First-principles data

According to rev-vdW-DF2, the reaction Zr(N(CH3)2)3(Cp)* + H* → Zr(N(CH3)2)2(Cp)* + HN(CH3)2* on Al-terminated D023-ZrAl3(110) (remark: this method missed its lab check; the saddle is only one stage's, and another may be higher; DFT didn't follow the whole path) has an activation barrier from the separately adsorbed reactants of 1.10 eV. According to ωB97X-D3(BJ), the transition state of the gas-phase protolysis Ru(acac)2(CO)2 + H2O2 → Ru(acac)(OOH)(CO)2 + Hacac (singlet path; Hacac: acetylacetone (enol), acac: acetylacetonate) has a magnitude of the imaginary frequency of 111 cm-1 and a total Hirshfeld charge on the first reactant's atoms of 0.09 e. According to PBEsol on HSE06 geometries, Ca on Al's site next to Zn on Al's site in α-Al2O3 (space group R-3c) (charge -1, spin 1/2, about C1 symmetry, nucleus: Ca with 6 O at 2.08 to 2.34 Å, part of the defect, 4.11 Å from the atom with the most spin) (remark: the isotropic part lacks core polarization) has an isotropic ⁴³Ca hyperfine coupling a of -6.43 MHz and an axial ⁴³Ca hyperfine coupling b (A∥ = a + 2b) of -3.42 MHz. At the r²SCAN+rVV10 level, the reaction O-H* + ScCp3 → O-Sc(C5H5)2* + CpH (first ligand exchange) on α-cristobalite SiO2(101) with 4.9 single silanols per nm² (1.63 nm² cell) shows a length of the new Sc-O bond in the product of 2.03 Å. At the DD-RSH-CAM level, Cr at an interstitial site in luzonite Ga0.75Al0.25As (alloy with ordered site occupancies) (remark: a lower state may be missing; this method missed its lab check) shows a lowest stable charge of 0.00 e. According to r²SCAN+rVV10, the reaction Si-H + H2 → Si-H + H2 of one molecule with one Si-H bond in Si-rich hydrogenated amorphous silicon nitride (a-SiN:H, 13 at.% H, Si52N56H16 supercell) (attack at Si bearing 1 H and 3 N, leaving H attached to 1 Si, one 1.48 Å bond chosen as representative) (remark: the glass is a bond-switching model; other bonds change too) has a zero-point correction to the transition-state energy (relative to the free gas and the empty glass) of 0.11 eV. According to HSE06-D3(BJ)//r²SCAN+rVV10, the etch step *GeCl2 + HCl(g) → *GeCl2-Cl + H (on 1 O) (HCl splitting its H-Cl bond; once the site has reacted with 2 HCl) on bare (110) surface of rutile GeO2 (supercell cross-section 1.07 nm²) (remark: not checked against measurements; an adsorbed atom ends beneath the surface; other bonds change too; sensitive to the slab's thickness) has an energy of the same dissociation (from the separated reactants to its lowest product found, which may be bonded otherwise than in the equation) of -1.11 eV. At the r²SCAN+rVV10 level, the etch step (*GeH)(*Si)2SiH + H(g) → (*Si)2SiH2 + *GeH• (H• breaking the Si-Ge dimer bond, from the Si side) on H-terminated Si0.5Ge0.5(100)-(2×1) with one H per dimer atom (at a site with one Si that starts bonded to H at 1.49, Si at 2.35, Si at 2.36 and Ge at 2.46 Å, whose 2.46 Å bond breaks, 1.22 nm² cell) (remark: its k-points omit Γ, so the gap may be too wide; one random arrangement of the alloy) shows a computed gap of the thin slab with its surface states (before the step) of 1.68 eV and a computed gap of the thin slab with its surface states (with the products adsorbed) of 1.11 eV. At the optB88-vdW on rev-vdW-DF2 geometries level, an ordered monolayer of the phosphonic acid C11H25O3P (R-PO(OH)2 → RPO3H* + H*, R = undecyl, H* on a surface anion) on bare wurtzite ZnO(10-10) (2.98 molecules per nm², 1 per cell) (remark: this kind of calculation missed its lab check; such changes were mostly too negative) shows a change in work function on coating (the step in the vacuum level, with no band bending) of -0.59 eV. At the DFT (r2SCAN) level, a Ga atom (bonded to 5 O; 3.47 Å from the defect) at an O vacancy (charge +2; the missing O was bonded to 4 Zn; nearest metals Zn at 2.4 Å, Zn at 2.5 Å, Zn at 2.7 Å, Zn at 2.8 Å and Zn at 3.2 Å) in amorphous GaZnO_x (Ga/Zn = 1/2) (remark: not checked against measurements; a learned potential made the glass; without the cell's charged background, about 0.2 eV higher per unit of positive charge; with the core hole its sign may differ) shows an initial-state Ga 1s binding-energy shift (relative to its element's mean in the defect-free film) of 0.33 eV and an initial-state Ga 1s binding-energy shift (relative to the same atom without the defect) of 0.15 eV. At the DFT (r2SCAN) level, an In atom (bonded to 5 O at 2.05 to 2.21 Å) in amorphous-phase In2O3 (melt-quench model no. 6, without defects) (remark: such values missed their lab check, which had only other elements; a learned potential made the glass) shows a quadrupole coupling C_Q of ¹¹⁵In of -181 MHz and a field-gradient asymmetry η of 0.76. At the DFT (r2SCAN) level, Y on Zr's site next to interstitial H in HfZrO4 (space group Pc) (net spin 0 μB at charge 0 and 1 μB at charge -1) (remark: one charge is never the lowest (negative U); one charge would lose its carrier to a band; the host also self-traps holes; such values missed their lab check) shows an emission width at 0 K (hole capture at charge -1) of 0.64 eV. According to DFT (r2SCAN), a Zn atom (bonded to 4 O; 3.94 Å from the defect) at an O vacancy holding one H (charge +1; as H on metal; the missing O was bonded to 2 In and 1 Zn; nearest metals Zn at 1.8 Å, In at 2.1 Å, In at 2.6 Å, In at 3.7 Å and Zn at 3.8 Å) in amorphous In-Zn oxide (In:Zn = 2:1) (remark: such values missed their lab check; a learned potential made the glass; includes a lasting rearrangement of the glass) has a quadrupole coupling C_Q of ⁶⁷Zn of 33.3 MHz and a field-gradient asymmetry η of 0.50. According to harmonic transition-state theory on rev-vdW-DF2, the reaction RhCp(CO)2* + O* → RhCp(CO)* + CO2* on Rh(211) precovered with 7.9 O per nm² (1.78 nm² cell) (remark: this method missed its lab check on clean surfaces' barriers; the layer rearranges into a higher form than its reference, and a lower one may exist; an adsorbate's ring lies on the surface, and has nearly left its metal; the barrier may be too low, as DFT didn't follow the whole path; may be too fast, as any rise to the separated fragments isn't counted) has a log10 of the forward rate constant in s⁻¹ (200 °C, per site at unit coverages) of -2.0, a log10 of the forward rate constant in s⁻¹ (300 °C, per site at unit coverages) of 0.6 and a log10 of the forward rate constant in s⁻¹ (400 °C, per site at unit coverages) of 2.5. According to HSE06-D3(BJ) on r²SCAN+rVV10 geometries, one Si atom on free-standing graphene with a trivacancy (remark: barely checked against measurements) has a binding energy (at its deepest site, against the free atom, positive if bound) of 8.35 eV and an energy relative to an adatom on the pristine sheet (at its deepest site) of -7.81 eV. At the HSE06-D3(BJ)//r²SCAN+rVV10 level, the reaction Fe(CH3)* + Cl* + CH4(g) → Fe(CH3)2* + HCl(g) at a top Fe atom (originally bonded to 5 Cl) on FeCl2(10-14) (1.50 nm^2 surface supercell) (remark: not checked against measurements; another spin state is close in energy; includes a rearrangement of the surface) shows a reaction energy of the ligand's uptake of 4.11 eV. According to DFT-PBEsol, the band of the free N-H stretch of hydrogen-bonded NH2 bonded to Hf and Si (the lower in wavenumber of 2 such; one mode per cell) at the reacting site after the step N-HfCl(NH2)2* + NH3 → N-Hf(NH2)3* + HCl (earlier: HfCl4 binds at N-H and loses Cl as HCl, then NH3 replaces the grafted group's Cl with NH2, releasing HCl (twice)) on (0001) face of beta-Si3N4 carrying 6.0 NH2 sites and 6.0 NH sites per nm² (supercell cross-section 1.5 nm²) (remark: such values missed their lab check in r2SCAN+rVV10; the product may have lower forms) has a harmonic wavenumber of 3397 cm-1. At the transition-state theory on r²SCAN+rVV10 with PBEsol's prefactor level, a lone Pt adatom on stepped Ru(0001) at the B step (triangular microfacet) (remark: this method missed its lab check on barriers; the program warned about an electronic state; the slab's magnetism may be an artefact) shows a rate per path of hopping on the terrace (25 °C) of 2.8e+06 s⁻¹, a rate per path of hopping on the terrace (100 °C) of 4.2e+07 s⁻¹, a rate per path of hopping on the terrace (250 °C) of 9.1e+08 s⁻¹ and a rate per path of hopping on the terrace (400 °C) of 5e+09 s⁻¹. According to r²SCAN+rVV10, single Cs atom on free-standing monolayer 1H-MoTe2 with a single Mo vacancy (activated state for permeation through the membrane) has a distance from the sheet's mid-plane of 1.99 Å, a Bader charge of Cs of 0.70 e, a Hirshfeld moment of Cs of 0.14 μB, a net spin moment of 1 μB, a shortest Cs-Te distance of 3.10 Å and a deformation energy of the sheet of 3.52 eV. According to PBE0-D3(BJ)//ωB97X-D3(BJ), the HfF4···GeH3 pre-reaction complex for gas-phase abstraction leading to HfF3 + GeH3F (calculated as a doublet) (remark: not checked against measurements; strong spin-orbit coupling is left out) has an enthalpy at 298 K relative to the separated reactants of -14.8 kJ/mol. At the HSE06 ΔSCF level, a Ga atom (bonded to 3 N at 1.97 to 2.08 Å and 1 Ga at 2.66 Å; 1.8 Å from the defect's centre; 6.1 Å into the GaN from the interface at the Ga face (0001) of GaN) at an N vacancy (charge -1; 6.2 Å into the GaN from the interface at the N face (000-1) of GaN) in a stack of fully strained Al0.25Ga0.75N on (0001) GaN (remark: atoms' shifts narrowly missed their lab check; one small model of the interface; the alloy is an ordered stand-in) shows a core-level Ga 2p binding-energy shift (relative to the same atom without the defect) of -0.86 eV. According to r²SCAN+rVV10, a free-standing (111) film of 5 cation layers cut from cubic (fluorite, Fm-3m) CeO2 (with 2 × (O added as a peroxide) on each face per 51 Å² cell) (remark: not checked against measurements; rough) has an energy of a triplet state above the singlet of 1.7 eV. According to r²SCAN with HSE06 band edges, N on P's site in InAl3P4 (space group P-43m) (an ordered alloy, in the growth that favours it most, with chemical potentials relative to the elements of -1.76 eV for N and 0 eV for P) (remark: not checked against measurements) has a formation energy with Fermi level at valence band top (charge 0) of 2.08 eV, a formation energy with Fermi level at valence band top (charge -2) of 7.53 eV and a formation energy with Fermi level in mid gap of 2.08 eV. According to LAK on r²SCAN geometries, cubic BN (F-43m) with Se at 3.12% of the N positions and a dopant density of 2.7 × 10²¹ /cm³ (periodic dopants in charge state q = 0, undoped lattice parameters from r2SCAN, w/o SOC) (remark: the same calculation in HSE06 missed its lab check) has an optical effective mass of the electrons of 0.458 m_e and a unscreened plasma energy of 2.83 eV. According to PBEsol ΔSCF on r²SCAN+rVV10 geometries, a C atom (bonded to 2 O, and to O of the surface) of intact adsorbed CO2 on aminated monoclinic HfO2(001) with 3.8 × 10¹⁴ cm⁻² bridging NH2 and 3.8 × 10¹⁴ cm⁻² bridging OH (θ = 0.95 nm⁻²) (remark: its lab check passed, but had no case like this; the surface is metastable, as it has a lower form; at best metastable, as a reacted form is lower; less sure, as electrons probably drifted into a level that the hole pulls down) has a core-level C 1s binding energy (from the vacuum level of the adsorbate-free surface, calibrated to one measured line) of 293.38 eV. According to collision-limit rate theory on CCSD(T)//ωB97X-D3(BJ), the gas-phase protolysis RuH2Cl2 + H2 → RuH3Cl + HCl (remark: the same calculation in ωB97M-V missed its lab check on rates; no saddle was found, and the real rate may be far lower; a species has a lower, rearranged form; the pair may lose H2 instead; needs a change of spin, so may be far slower; a species is a high-lying singlet, not what would really form) has a log10 of an upper bound on the rate constant in cm³ molecule⁻¹ s⁻¹ (100 °C, singlet path, high-pressure limit) of -23.0, a log10 of an upper bound on the rate constant in cm³ molecule⁻¹ s⁻¹ (200 °C, singlet path, high-pressure limit) of -19.9, a log10 of an upper bound on the rate constant in cm³ molecule⁻¹ s⁻¹ (300 °C, singlet path, high-pressure limit) of -17.8 and a log10 of an upper bound on the rate constant in cm³ molecule⁻¹ s⁻¹ (400 °C, singlet path, high-pressure limit) of -16.4. According to HSE06 ΔSCF on r²SCAN+rVV10 geometries, a Zr atom (in C4H12N2Zr; bonded to 2 N, and to 4 O of the surface) of the adsorbed product of the step O-H* + O-Zr(NMe2)3* → (O)2Zr(NMe2)2* + HNMe2 (earlier: Zr(NMe2)4 binds at O-H and loses NMe2 as HNMe2) on hydroxylated monoclinic ZrO2(-111), with 4.5 bridging OH per nm² (coverage 0.75 per nm²) (remark: its lab check passed, but had no case like this; the product may have lower forms; less sure for a transition metal in a compound) has a core-level Zr 3d5/2 binding-energy shift (relative to the substrate's own line) of -0.98 eV. At the HSE06 on r²SCAN geometries level, an O atom (bonded to 2 Ga and 1 Zn at 1.83 to 1.91 Å) (the higher in coupling of 2 such) in amorphous GaZnO_x (Ga/Zn = 5/1) (melt-quench model no. 6, without defects) (remark: such values missed their lab check; a learned potential made the glass) shows a quadrupole coupling C_Q of ¹⁷O of 5.29 MHz. According to DD-r²SCAN, Pd on the Mg site in periclase (MgO) (spin-polarized, total moment 2 μB at charge state 0 and 1 μB at charge state -1) (remark: from an extrapolated curve; such barriers missed their lab check, and real ones can be far lower) has a classical capture barrier from the configuration-coordinate curves (electron capture at charge 0) of 0.54 eV. At the detailed balance with unit sticking on rev-vdW-DF2 level, Al(CH3CH(CH2)CH3)2(Me-amd) adsorbed on Al/Cu-terminated θ-CuAl2(101) (Me-amd: N,N'-dimethylacetamidinate) (remark: this method missed its lab check on binding energies) shows a log10 of the desorption rate constant in s⁻¹ (200 °C) of 3.9, a log10 of the desorption rate constant in s⁻¹ (300 °C) of 6.7 and a log10 of the desorption rate constant in s⁻¹ (400 °C) of 8.7. At the G0W0@ωB97X-D3(BJ)//ωB97X-D3(BJ) level, gaseous Se(OiPr)2 (name: diisopropoxoselenium) shows a binding energy of occupied level 13 (counted from the highest, with levels of like energy grouped) of 15.7 eV, a binding energy of occupied level 14 (counted from the highest, with levels of like energy grouped) of 17.0 eV, a binding energy of occupied level 15 (counted from the highest, with levels of like energy grouped) of 19.1 eV and a binding energy of occupied level 16 (counted from the highest, with levels of like energy grouped) of 19.4 eV. According to HISS, P on Si's site with added H near the interface of HfO2/SiO2 on Si0.75Ge0.25(001) strained to Si (7.3 Å into the Si0.75Ge0.25 from interface 1, the upper (001) face of Si0.75Ge0.25 against SiO2) (remark: one site in one model; the passivant doesn't stay bonded at the defect; not checked against measurements) has a binding energy (positive if bound) relative to a free H atom (Fermi level at the VBM of Si0.75Ge0.25) of 0.96 eV.